At the LAK on r2SCAN geometries level, a Zn atom (bonded to 4 O; 3.51 Å from the defect) at an O vacancy (charge +2; the missing O was bonded to 2 In, 1 Ga and 1 Zn; nearest metals In at 2.3 Å, In at 2.3 Å, Zn at 2.5 Å, Ga at 2.9 Å and In at 3.3 Å) in amorphous oxide with a metal composition of In:Ga:Zn = 5:1:3 (remark: such values missed their lab check; a learned potential made the glass; the structure isn't a minimum in HSE06; includes a lasting rearrangement of the glass) shows a quadrupole coupling C_Q of ⁶⁷Zn of 37.0 MHz.